{"compound": "LiAgNb2O6", "space_group": "R3", "method": "PBEsol", "remark": "doubtful: it includes the strain energy of another functional's geometry", "energy of mixing from AgNbO3 and LiNbO3 in the R-3 structure [meV/atom]": 15.41}